Simulation summary

## NaCaV2Se4 in P2/m, No. 10, element: Na
r2SCAN+rVV10 results
energy above rivals once emptied of Na: 76 meV per atom

## Cs3RbPdI2 in R-3m, No. 166
PBE results
volume: 65 Å³ per atom